Computed values

| Formula | System | Theory | Remark | 298 K reaction enthalpy [kJ mol⁻¹] |
|---|---|---|---|---|
| gas-phase reaction MoCp2 + Si(OH)(OSiH3)3 → MoH(OSi(OSiH3)3)Cp2 | second reactant: a molecular model of a lone silanol; surface modeled: silica | PW6B95-D3(BJ)//ωB97X-D3(BJ) | not checked against measurements | -138.2 |